Simulation summary

## single HCl molecule on a suspended graphene membrane with one hydrogen-passivated pore (ten atoms of two fused rings removed, 8 edge sites, one H per site), at its physisorption site
r2SCAN+rVV10 results
d(COM–sheet mid-plane): 2.01 Å
in-plane distance from the molecule's centre of mass to the defect centre: 0.63 Å
angle between the line from the molecule's Cl to its H and the normal that points away from the sheet: 111 degrees
sum of the net atomic Bader charges in the molecule: -0.01 e
minimum H(molecule)–C(membrane) separation: 2.39 Å
shortest distance from the molecule's H to the sheet's H: 2.23 Å

## Al<sub>3</sub>Zr [I4/mmm, no. 139], 0.2 at% Zr above stoichiometry, D0_23 (tI16) polymorph
r2SCAN + transition-state theory with r2SCAN vibrations results
remark: this method missed its lab check on diffusion in compounds; a lower path may exist
Arrhenius activation energy of the basal-plane mass-transport diffusion coefficient of Zr (not the tracer coefficient) at 300 °C: 2.35 eV
log10 of the mass-transport (not tracer) diffusion coefficient of Zr in cm²/s at 100 °C in the basal plane: -36.4
log10 of the mass-transport (not tracer) diffusion coefficient of Zr in cm²/s at 300 °C in the basal plane: -25.3
log10 of the mass-transport (not tracer) diffusion coefficient of Zr in cm²/s at 400 °C in the basal plane: -22.3
basal-plane Arrhenius prefactor of the net-transport diffusivity of Zr, not tracer: 2e-05 cm²/s
activation volume of the non-tracer, net-transport diffusivity of Zr within the ab plane: 0.83 atomic volumes

## Al(CH3C(O)CHC(O)CH3)I2 adsorbed at the Al/Ir-terminated (110) face of IrAl, acac: acetylacetonate
optB88-vdW//rev-vdW-DF2 results
remark: the same calculation in rev-vdW-DF2 missed its lab check; some starts fell apart, so it may be short-lived
binding energy to the surface (negative if bound): -2.31 eV
ΔE<sub>f</sub> (vs. Al(s), CH<sub>4</sub>(g), H<sub>2</sub>O(g), HI(g), H<sub>2</sub>(g)): -1.30 eV

## Mo(110) (clean surface), reaction MoCl5 → MoCl4* + Cl* at a full inhibitor layer of diethyl sulfide (bound by Et2S → C2H5S* + C2H5*; 2.6 per nm²), less one molecule per cell,, slab cell with a surface area of 1.54 nm²
rev-vdW-DF2//r2SCAN+rVV10 results
remark: not checked against measurements; its electronic state is in doubt; the inhibitors move aside, over an unknown barrier; the reference layer relaxed to a lower form
reaction energy to the adsorbed products, relative to the separated reactants: -6.13 eV

## amorphous InGaZnO<sub>4</sub> surface with OH at an areal density of 6.9 nm⁻², Cl atom (in Cl5Si2; bonded to Si; one of 5 alike) of the adsorbed product of the step O-H* + Si2Cl6 → O-Si(SiCl3)Cl2* + HCl (SiCl3 = trichlorosilyl), θ = 0.86 nm⁻²
r2SCAN on r2SCAN+rVV10 geometries results
remark: one small patch, and a learned potential made the glass; the surface is metastable, as it has a lower form; the product may have lower forms
Q<sub>Bader</sub> of Cl (ground state): -0.73 e
Bader charge of Cl with the core hole (hole charge included): 0.02 e
gain in QTAIM electron population of the adsorbate due to the core hole (exaggerates the charge transfer): 0.10
full span of initial-state Cl 2p3/2 XPS shifts within the set of like atoms (highest − lowest): 0.21 eV

## gaseous MoO⁻, quartet, anion of: molybdenum monoxide
ωB97X-D3(BJ) results
remark: a ground state's spin is unsure
ZPE correction: 0.059 eV
harmonic vibrational frequency: 958 1/cm

## GaAs(110) with 1 ML OH atop surface Ga and 1 ML H atop surface As (one per site), band of the As-H stretch of AsH bonded to three Ga (6 modes per cell), A<sub>cell</sub> = 1.4 nm²
r2SCAN+rVV10 results
remark: not checked against measurements
IR intensity per cell with the field normal to the surface: 15 km/mol

## gaseous InBr3(CO), name: tribromo(carbonyl)indium
ωB97M-V//ωB97X-D3(BJ) results
E(cation//cation) − E(cation//neutral): -0.83 eV
negative of the anion's reorganization energy from the neutral geometry (anion fragments into a loose complex): -1.45 eV